First-principles data

| Crystal | Space group | System | Functional | Remark | Result |
|---|---|---|---|---|---|
| rutile TiO2 with 1 Zn for Ti and 1 interstitial Zn in 16 formula units | - | lowest arrangement found, stress-free, space group Cm | r²SCAN+rVV10 | not checked against measurements; the rutile cell can't hold a distortion that may lower it | effective coordination number (ECN) of zinc 4.7; largest oxygen shift from the ideal position 0.22 angstrom |
| gallium arsenide | - | Ga-vacancy pair (Ga_As–V_As), charge +1, atom: Ga with 3 Ga at 2.42 to 2.48 Å, part of the defect | r2SCAN meta-GGA | - | ground-state Bader charge of Ga 0.09 e; change in Ga Bader charge relative to the perfect crystal -0.58 e |
| Pd2Si | P-62m | Fe2P-type structure, in tension along [10-10], other stresses relaxed | r2SCAN meta-GGA | not checked against measurements; approximate; only a few wavevectors were tested | true stress at the onset of the first instability (soft phonon mode) 4.18 GPa; engineering strain at which the crystal first becomes unstable in tension 4.0 % |
| bare Cu2O(111) | - | C atom (bonded to 3 H and N; one of 4 alike) of intact adsorbed SiMe2(NMe2)2, coverage 0.81 per nm² | PBEsol ΔSCF on r²SCAN+rVV10 geometries | its lab check passed, but had no case like this; another termination may be more stable; the surface is metastable, as it has a lower form | C 1s core-level binding energy (CLBE, from the surface's pre-adsorption vacuum level, aligned to one measured peak) 290.78 eV |
| Σ9 (221) twin boundary in B20 CoSi | - | - | LDA + Landauer transport | the same calculation in r2SCAN missed its lab check on pure metals' clean boundaries; sensitive to the cell, as the crystal has few channels; its magnetic state is unsure | AR_↑ 50.8 fΩ m²; RA_↓ 50.8 fΩ m² |
| initially bare α-quartz SiO2(0001), closed by siloxane bridges, after replacing 3.5 O per nm² by S | - | reaction O(surface) + H2S(g) → S(surface) + H2O(g), 1.44 nm² cell | RPBE//r²SCAN+rVV10 | not checked against measurements | average reaction energy from zero to this coverage 0.95 eV; interval-averaged reaction energy (coverage from 2.8/nm² to the current coverage) 0.18 eV |
| monoclinic hafnium oxide | P21/c, no. 14 | La-Zr pair (La_Hf–Zr_Hf), charge 0, spin 1/2, about C1 symmetry, nucleus: Hf with 7 O at 2.03 to 2.22 Å, 3.12 Å from the atom with the most spin | HSE06 hybrid DFT | the isotropic part lacks core polarization | hafnium-177 hyperfine interaction tensor eigenvalue closest to zero -6.90 MHz; principal component of A(¹⁷⁷Hf) with the second-largest magnitude -7.02 MHz; largest-magnitude principal value of the ¹⁷⁷Hf hyperfine tensor -7.91 MHz |
| adsorbate-free Ta(110) | - | C atom (in C2H4; bonded to 3 H and C) of reacted GaEt3 (split into C2H5Ga (on Ta), C2H5 (on Ta), C2H4 (on Ta) and H (on Ta)), coverage 0.81 per nm² | r²SCAN ΔSCF on r²SCAN+rVV10 geometries | not checked against measurements; other products may be lower | ΔBE (C 1s, adsorbate-free surface WF added) vs. C bonded to 3 H and C in TEGa gas -0.42 eV; initial-state part of the C 1s shift (relative to C bonded to 3 H and C in gaseous GaEt3, after adding the adsorbate-free surface's work function) 2.37 eV; final-state (screening) part of the C 1s shift (relative to C bonded to 3 H and C in gaseous GaEt3, after adding the adsorbate-free surface's work function) -2.79 eV |
| 3C-silicon carbide | - | B-B pair (B_C–B_C), 3C polytype, charge +1, spin 1/2, about Cs symmetry, nucleus: C with 4 Si at 1.89 to 1.90 Å, 2.97 Å from the atom with the most spin | r²SCAN on HSE06 geometries | probably depends on the cell's size; in a test radical the isotropic part was over 25% off the all-electron value | A_iso(¹³C) 24.7 MHz; dipolar part of the ¹³C hyperfine interaction, (A∥ − A_iso)/2 10.2 MHz |
| clean C54-TiSi2(001) | - | C atom (in C6MoO5; bonded to O and Mo; C-O 1.18 Å, C-Mo 2.02 Å) of reacted Mo(CO)6 (split into C6MoO5 (on Si and Ti) and O (on Si and Ti)), coverage 0.64 per nm² | PBEsol ΔSCF on r²SCAN+rVV10 geometries | its lab check passed, but had no case like this; the thin slab distorts; the surface is metastable, as it has a lower form; other products may be lower | C 1s BE (vs. EF, one-point calibration to experiment) 286.32 eV |
| interstitially incorporated Ta in amorphous W39Si23N38 | - | relaxed from the largest voids, mean over sites | r2SCAN meta-GGA | a learned potential made the glass | net Bader charge on Ta in the relaxed resting position 1.79 e; Bader volume of Ta at its equilibrium site 13.0 Å3; μ(Ta) at the equilibrium site 0 Bohr magnetons; distance from Ta to its nearest neighbor at rest 2.07 angstrom |
| 3R-molybdenum disulfide | R3m, no. 160 | Be-for-Mo substitution (Be_Mo) | r²SCAN+rVV10 with HSE06 band edges | a lower state may be missing | zero-phonon transition energy for hole capture by the q = -2 defect 0.93 eV; Franck–Condon shift for hole capture at charge -2 0.07 eV; emission FWHM at room temperature for hole capture in charge state -2 0.14 eV |
| gallium antimonide | - | vanadium-for-Ga substitution, in its lowest form at each charge | r2SCAN meta-GGA | one charge would lose its carrier to a band; not checked against measurements | (0/-1) charge transition level above the VBM 0.57 eV; linear pressure coefficient of ε(0/-1) − E_VBM 7 meV/GPa; pressure coefficient of EC − ε(0/-1) 134 meV/GPa |
| the gas-phase protolysis ReCl5 + (CH3)2NNH2 → Re(CH3N(CH3)NH)Cl4 + HCl | - | - | transition-state theory with Eckart tunneling on ωB97M-V//ωB97X-D3(BJ) | this method missed its lab check on rates; overstated, as the saddle lies below the reactants; strong spin-orbit coupling is left out | log10 of the fraction of collisions leading to reaction at 100 °C (high-pressure limit) 0.0; log10 of the fraction of collisions leading to reaction at 200 °C (high-pressure limit) -0.1; log10 of the fraction of collisions leading to reaction at 300 °C (high-pressure limit) -0.6; log10 of the fraction of collisions leading to reaction at 400 °C (high-pressure limit) -1.2 |
| zinc-blende boron nitride | - | C-O pair (C_B–O_N), charge -1, spin 1/2, about Cs symmetry, nucleus: N with 4 B at 1.54 to 1.59 Å, 2.42 Å from the atom with the most spin | PBEsol on HSE06 geometries | - | isotropic part of the nitrogen-14 hyperfine tensor 5.19 MHz; ¹⁴N anisotropic hyperfine constant b (A∥ = a + 2b) 0.77 MHz; ¹⁴N nuclear quadrupole coupling constant -0.53 MHz; net unpaired spin inside the atomic Voronoi polyhedron 0.015 electrons |
| an O dangling bond (backed by two Al) near the interface of amorphous Al2O3 on monolayer MoS2 | - | 2.1 Å into the amorphous Al2O3 from interface 2, total charge 0, reaction: O-H → bare O + H on a nearby anion | RPBE + transition-state theory with a kT/h prefactor | one path at one site in one model; not checked against measurements | log10 of the ZPE-corrected forward rate constant in s⁻¹ at 125 °C -3.0; log10 of the ZPE-corrected forward rate constant in s⁻¹ at 400 °C 3.7; log10 of the reverse-reaction rate per second with zero-point vibrational energy correction, 125 °C 7.9; log10 of the reverse-reaction rate per second with zero-point vibrational energy correction, 400 °C 10.2 |
| Sn-substituted GaAs (F-43m, As-site dopant fraction 6.25%, dopant concentration 1.4×10²¹ cm⁻³) | - | periodic array of neutral dopants, at the undoped r2SCAN lattice, no spin-orbit coupling | LAK on r²SCAN geometries | not checked against measurements | impurity scattering potential for holes (rms matrix element times cell volume) at q = 0.78 Å⁻¹ and 0.29 eV from the valence band edge 190 eV Å³ |
| amorphous mixed oxide of indium, gallium and zinc in the atomic proportions 1:3:6 | - | O atom (bonded to 1 Ga and 3 Zn; 3.64 Å from the defect) at interstitial H (charge +1; as a hydroxyl; nearest metals Zn at 2.4 Å, Zn at 2.4 Å, Zn at 2.5 Å, Ga at 2.6 Å and Zn at 2.6 Å) | HSE06 on r²SCAN geometries | such values missed their lab check; a learned potential made the glass | C_Q(¹⁷O) -2.66 MHz |
| reaction Rh(MeCp)(chd)(g) + 3 N2H4(g) → Rh(s) + C6H6(g) + 6 HCN(g) + 15/2 H2(g) | - | chd: 1,3-cyclohexadiene | r²SCAN+rVV10//rev-vdW-DF2 | this method missed its lab check, putting depositions too far uphill | E_elec(products) − E_elec(reactants) 7.96 eV; ΔG_rxn (200 °C, each gas at 1 bar) -1.10 eV; ΔG_rxn (300 °C, each gas at 1 bar) -2.57 eV; ΔG_rxn (400 °C, each gas at 1 bar) -4.05 eV |
| Co at the coincidence interface of Rh(111) with two sheets of graphene | - | one solute atom per 0.81 nm², matched at 13:16 surface cells, rotated by 13.9°, graphene strained by -1.6% and -1.6% | rev-vdW-DF2 | not checked against measurements; an idealized interface, with no sites tried inside the graphene | segregation energy at the preferred site with respect to the substitutional position in bulk Rh (negative = exothermic) -0.18 eV |
| the gas-phase abstraction Si(OCH3)4 + Cl → Si(OCH2)(OCH3)3 + HCl | - | - | PW6B95-D3(BJ)//ωB97X-D3(BJ) | - | reaction enthalpy ΔHr (298 K) -28.4 kJ/mol |
| interfacial B in the Cu(111)/Ti-TiN(111) coincidence interface (Ti-terminated TiN) | - | most stable site, one solute atom per 0.66 nm², matched at 4:3 surface cells, rotated by 30°, TiN strained by -2.4% and -2.4% | r2SCAN meta-GGA | an idealized interface, with no sites tried inside the TiN | smallest B-Cu spacing around the B solute 2.00 angstrom; smallest B-Ti spacing around the B solute 2.32 angstrom; net atomic charge of the B solute (Bader) -0.83 e; Hirshfeld-projected local moment on the B impurity atom 0.00 Bohr magnetons; boron solute atomic volume from Voronoi analysis 9.3 Å3 |
| SiH2I2* → SiH2I* + I* step on Si-terminated NbSi2(10-12) at a CH3 precoverage of 7.8 nm⁻² | - | 1.53 nm² cell | harmonic transition-state theory on RPBE//rev-vdW-DF2 | the saddle has no imaginary mode on a rigid slab; the surface itself rearranges; the layer rearranges into a higher form than its reference, and a lower one may exist; may include a further rebuilding of the surface; any barrier to entering the layer is left out; an earlier saddle may be higher | decadic logarithm of the reactive sticking coefficient at 300 °C in the absence of blocking by the layer -26.2 |
| bare TiN(100) | - | surface Ti atom (bonded to 5 N, and to C of the adsorbate; 0.1 Å above the adsorbate-free surface's top heavy atom; one of 2 alike) beside the adsorbed product of the step InMe2* → InMe* + Me* (earlier: InMe3 dissociates at its bond to Me), coverage 0.86 per nm² | r²SCAN+rVV10 | the program warned about the relaxation's electronic state; the product may have lower forms | shortest Ti–N bond 2.11 angstrom; longest Ti-N bond distance 2.28 angstrom; distance from surface Ti to the bonded C atom of the adsorbate 2.16 angstrom |
| amorphous Ga-Zn-O with Ga:Zn = 2:1 | - | Ga atom (bonded to 4 O; 3.52 Å from the defect) at an O vacancy (charge 0; the missing O was bonded to 2 Ga and 2 Zn; nearest metals Zn at 1.6 Å, Zn at 1.6 Å, Ga at 1.9 Å, Ga at 2.5 Å and Ga at 3.5 Å) | r2SCAN meta-GGA | such values missed their lab check; a learned potential made the glass; the sign means little, as η is near 1 | C_Q(⁷¹Ga) 11.7 MHz; asymmetry parameter η of the electric field gradient tensor 0.94 |
| hydroxylated monoclinic ZrO2(-111), with 4.5 bridging OH per nm² | - | surface Zr atom (bonded to 8 O; 1.9 Å below the adsorbate-free surface's top heavy atom) beside intact adsorbed SiMe3(OEt), coverage 0.75 per nm² | HSE06 ΔSCF on r²SCAN+rVV10 geometries | its lab check passed, but had no case like this; a bond of the surface opens; less sure for a transition metal in a compound | Zr 3d5/2 relative binding energy (substrate line set to zero) 0.16 eV |
| aluminum nitride | - | Be-Sc pair (Be_Al–Sc_Al), charge +1, spin 1, about C1 symmetry, nucleus: Al with 4 N at 1.86 to 1.89 Å, 1.89 Å from the atom with the most spin | HSE06 hybrid DFT | - | ²⁷Al nuclear quadrupole coupling constant (NQCC) 3.51 MHz; ηQ 0.21; net unpaired spin inside the atomic Voronoi polyhedron -0.001 electrons; local s-channel spin population (PAW-sphere projection) -0.003 electrons; Np↑ − Np↓ in the atom's PAW sphere -0.005 electrons; d-orbital spin population in the atom's PAW sphere 0.004 electrons |
| Mg-doped t-HfO2 (P42/nmc) with 3.12% cation substitution, 1.56% charge-compensating and 3.12% uncompensated O vacancies per O site | - | stress-free, one quasi-random Hf31MgO61 cell | HSE06 hybrid DFT | not checked against measurements; the tetragonal cell is distorted, and is tetragonal only on average; the cell is held, and may deform if free | mean electronic dielectric constant 4.59 |
| Ru(0001) with a quarter monolayer of atomic oxygen adsorbed at hcp hollows in a (2×2) arrangement | - | intact adsorbed (3-aminopropyl)triethoxysilane, coverage 0.57 per nm² | r²SCAN on r²SCAN+rVV10 geometries | - | work function with the adsorbate present 3.79 eV |
| A-type lanthanum oxide | - | Co-for-La substitution (Co_La), net spin 2 μB at charge -2 and 1 μB at charge -3 | HISS + one-dimensional multiphonon theory with HSE06 coupling | it has rearranged away from the named sites; a lower electronic state was found; a real capture probably passes through an excited state; other routes probably dominate; such values missed their lab check badly, and real capture can be far faster | direct MPE electron capture cross section at room temperature (initial charge -2) 4.9e-22 cm² |
| InF3(01-12) surface | - | reaction In* + F* + Hacnac(g) → In(acnac)* + HF(g) (acnac = 4-iminopent-2-en-2-olate) at a top In atom (originally bonded to 6 F), 1.17 nm² cell | ωB97M-V//r²SCAN+rVV10 | not checked against measurements | ligand-uptake reaction energy -0.52 eV |
| MoBr4(ads) → MoBr3(ads) + Br(ads) on Mo3Si(110) (Si termination, I precoverage 5.9 nm⁻²) | - | 1.35 nm² cell | harmonic transition-state theory on optB88-vdW//rev-vdW-DF2 | the same calculation in rev-vdW-DF2 missed its lab check on clean surfaces' barriers; an adsorbed state may be short-lived; may be too fast, as any rise to the separated fragments isn't counted | decadic logarithm of the forward rate coefficient in s⁻¹ at 200 °C 5.2; decadic logarithm of the forward rate coefficient in s⁻¹ at 300 °C 6.2; decadic logarithm of the forward rate coefficient in s⁻¹ at 400 °C 7.0 |